Simulation summary

Calculations on the hydrogen–hafnium complex (H_i–Hf_Al) in theta-alumina (charge -1, Cs symmetry, local vibrational mode: the 2nd highest of 3) with r²SCAN yield a ν_harm of 1490 cm^-1, a vibrational wavenumber in the harmonic approximation using a cell with 100 sites and a single k point of 1482 cm^-1 and a harmonic vibrational frequency of the deuterated defect (H → D) of 1082 cm^-1.
With r²SCAN, we obtain for an O atom (bonded to 1 Ga and 3 Zn; 3.88 Å from the defect) at interstitial H (charge +1; as a hydroxyl; nearest metals Zn at 2.4 Å, Zn at 2.4 Å, Zn at 2.4 Å, Ga at 2.6 Å and Zn at 2.8 Å) in amorphous Ga-Zn oxide (Ga:Zn = 1:2) (remark: not checked against measurements; a learned potential made the glass; includes a lasting rearrangement of the glass; without the cell's charged background, about 0.2 eV higher per unit of positive charge; with the core hole its sign may differ) an O 1s binding energy shift without final-state effects, relative to the O average in the defect-free film of -0.14 eV and an initial-state ΔBE(O 1s) vs. the same atom without the defect of 0.06 eV.
With r2SCAN+rVV10, we obtain for a 2-atom Co cluster on Ge(100)-(2×1):H with one H on each dimer atom (lowest energy found, reactions with the surface allowed) (remark: this method missed its lab check; an atom lies within the surface; includes the cost of raising sunken adatoms to the surface; it reacts with the surface, and a lower structure may well be missing) an average adatom–adatom binding energy per atom of the cluster, isolated-adatom reference (positive = attractive) of 0.52 eV.
With r²SCAN, we obtain for molybdenum at an interstitial site in GaAl3P4 (space group P-43m, cubic) (atomically ordered alloy) a shortest Mo–Ga separation, defect charge +3 of 2.61 Å, a shortest Mo–Ga separation, defect charge +2 of 2.54 Å, a shortest Mo–Ga separation, defect charge +1 of 2.52 Å and a shortest Mo–Ga separation, defect charge 0 of 2.48 Å.
With LAK on r2SCAN geometries, we obtain for a Ga atom (bonded to 4 O; 3.66 Å from the defect) at interstitial H (charge -1; as a hydroxyl; nearest metals Zn at 2.5 Å, Zn at 2.6 Å, In at 2.8 Å, Ga at 2.9 Å and Zn at 3.1 Å) in low-density non-crystalline InGaZnO4 (mass density 5.24 g/cm³) (remark: such values missed their lab check; a learned potential made the glass; the structure isn't a minimum in HSE06; metals trap two of the electrons, and in HSE06 such forms are almost never as stable as charge +1) a C_Q(⁷¹Ga) of 21.6 MHz.
With r2SCAN+rVV10, we obtain for the ligand transfer O* + Htfac → O-H* + tfac* (tfac = trifluoroacetylacetonate), which hands tfac to a top Hf atom (originally bonded to 6 O) on bare (-111) surface of monoclinic HfO2 (1.31 nm² surface cell) (remark: not checked against measurements) an E_ads of the reactant prior to reaction (more negative = stronger binding) of -1.54 eV, a ΔE_rxn (separated reactants → product) of -2.65 eV and an energy change of reaction from isolated reactants to product, with the surface in its lowest-energy structure found of -3.02 eV.
Calculations on Pb adatom on free-standing 1H-WSe2 monolayer with a WSe_6 vacancy, one W removed with all six nearest Se (at its adsorption site) with r2SCAN+rVV10 yield a QTAIM charge of Pb of -0.14 e, a Hirshfeld moment on Pb of 0.02 Bohr magnetons, a total spin magnetic moment of 2 Bohr magnetons and a minimum Pb–W separation of 3.09 Å.
Calculations on the gas-phase protolysis TaCl5 + CH3C(O)OH → Ta(CH3C(O)O)Cl4 + HCl with PBE0-D3(BJ)//ωB97X-D3(BJ) (remark: the same calculation in ωB97M-V missed its lab check on activation energies; part of the path wasn't followed, so the barrier may be higher) yield an enthalpy of activation at 298 K (singlet pathway, from separated reactants) of -1.6 kJ/mol.
With r²SCAN, we obtain for Li on Zr's site in monoclinic ZrO2 (space group P21/c) (charge -1) (remark: such values missed their lab check) an O 1s core-electron binding energy shift ΔCEBE referenced to defect-free bulk (initial-state model, mean of 2 atoms at a distance of 2.0 Å from the defect centre) of -0.71 eV, an initial-state O 1s core-level shift ΔEB with respect to the perfect crystal for the atom at 2.1 Å from the defect centre of 1.44 eV, an initial-state O 1s core-level shift ΔEB with respect to the perfect crystal for the atom at 2.2 Å from the defect centre of -0.56 eV, an initial-state O 1s core-level shift ΔEB with respect to the perfect crystal for the atom at 2.3 Å from the defect centre of 1.86 eV, an initial-state O 1s core-level binding-energy shift relative to the perfect crystal (single atom 2.6 Å from the defect center, lower value of the 2 inequivalent sites at that distance) of -0.67 eV and an initial-state ΔEB(O 1s) w.r.t. perfect crystal (one atom at r = 2.6 Å from defect center, higher-valued of 2 site types at this r) of -0.50 eV.
With RPBE//rev-vdW-DF2, we obtain for the reaction (Cp)* → cyclo[CCHCHCHCH]* + H* on Mo/Si-terminated tetragonal MoSi2(110) a barrier height from the adsorbed reactant to the transition state of 0.93 eV.
With rev-vdW-DF2, we obtain for the reaction Co(CH3CH(CH3)NCHCHNC(CH3)CH3)(iPr-dad)* → Co(iPr-dad)* + CH3CH(CH3)NCHCHNC(CH3)CH3* on Al/Co-terminated CoAl(110) (iPr-dad: 1,4-diisopropyl-1,4-diazabutadiene) (remark: the barrier may be far too high, as the path may not begin at the reactant's lowest pose) a transition-state Co–N bond length for the bond being broken of 2.74 Å, a magnitude of the imaginary frequency at the transition state in the rigid-slab approximation of 19 cm^-1, a Bader charge on the adsorbate in the transition state (net) of -2.28 e and a ZPE(TS) − ZPE(reactant state) of -0.04 eV.
Calculations on an adsorbed Pt monomer at a type-B step (triangular microfacet) on Rh(111) with GGA-PBEsol (remark: the same calculation in r2SCAN+rVV10 missed its lab check on barriers) yield an activation energy for adatom hopping on the upper terrace of 0.215 eV, a hopping activation energy along the base of the step of 0.837 eV, a step-descent barrier by hopping, from the upper step edge of 0.557 eV, a saddle-point energy for hopping down the step relative to the terrace-diffusion saddle point of 0.339 eV, an activation energy for step descent via the exchange mechanism, starting at the upper edge of 0.455 eV and an Ehrlich–Schwoebel barrier for exchange (step-descent saddle energy minus terrace saddle energy) of 0.237 eV.
With r2SCAN ΔSCF on HSE06 geometries, we obtain for a C atom (bonded to 1 C at 1.65 Å and 3 Si at 1.92 to 1.94 Å; bonded to the added C; 7.0 Å into the 4H-SiC from the other interface) at C on Si's site (charge 0; 6.8 Å into the 4H-SiC from the interface) in a stack of SiO2/4H-SiC(11-20) structure after nitridation (remark: atoms' shifts narrowly missed their lab check; one small model of the interface) a C 1s binding energy minus its average over interior sites of the 4H-SiC without the defect of 0.60 eV.
With harmonic transition-state theory on r2SCAN+rVV10//rev-vdW-DF2, we obtain for the reaction Sc(N(CH3)2)3* → Sc(N(CH3)2)2* + N(CH3)2* on Al/Sc-terminated Al3Sc(111) precovered with 10.3 H per nm² (surface cell area 2.03 nm²) (remark: the same calculation in rev-vdW-DF2 missed its lab check on clean surfaces' barriers; the surface itself rearranges; may be too fast, as any rise to the separated fragments isn't counted) a log10 of the forward rate coefficient in s⁻¹ at 200 °C of 1.7, a log10 of the forward rate coefficient in s⁻¹ at 300 °C of 3.5 and a log10 of the forward rate coefficient in s⁻¹ at 400 °C of 4.8.
Calculations on interstitial In near the interface of amorphous HfO2 on amorphous InGaZn4O7 (0.4 Å into the amorphous HfO2 from interface 1, bonded to 4 O at charge +3, bonded to 3 O at charge +1, Fermi level at the VBM of amorphous InGaZn4O7, against tetragonal In) with r²SCAN (remark: one site in one model; includes a wider rearrangement of the stack; not converged with the cell's size; its depth differs with its charge; not checked against measurements) yield a formation energy of the defect with charge q = +3 of -4.51 eV.
Calculations on the reaction Si-O + HBr → Si-Br + H-O of one molecule with one Si-O bond in non-crystalline La2Si2O7 (one scissile bond of 1.66 Å selected for a low-lying transition state, with 4 O around the target Si and 2 Si around the leaving O, whose other bond is at 123° to it) with transition-state theory on r2SCAN+rVV10 (remark: not checked against measurements; a learned potential made the glass; other bonds change too; the search is unsure in glasses with a metal; the highest of 2 saddles; the molecule is no longer intact at the start; rough, as the saddle's unstable mode wasn't resolved; no tunnelling or back reaction) yield a log10 of the reaction rate constant k in s⁻¹ at 400 °C, starting from the molecular precursor state beside the bond of 9.3 and a log10 of the reaction rate constant k in s⁻¹ at 900 °C, starting from the molecular precursor state beside the bond of 10.9.